Q: What does RPBE give for Mg diffusion along the coincidence interface of Cu(111) with N-terminated wurtzite AlN(000-1) (matched at 13:9 surface cells, rotated by 13.9°, AlN strained by -2.2% and -2.2%) (remark: the same calculation in r2SCAN missed its lab check; an idealized interface; the cell's two interfaces act on each other across the thin layer)?
A: The migration barrier of the pair of substitutional Mg and a vacancy on Cu sites (along [-101]) is 1.69 eV, the migration barrier of the pair of substitutional Mg and a vacancy on Cu sites (along [1-21]) is 1.69 eV, the migration barrier of the Mg interstitial or interstitialcy (along [-101]) is 1.07 eV and the migration barrier of the Mg interstitial or interstitialcy (along [1-21]) is 1.07 eV.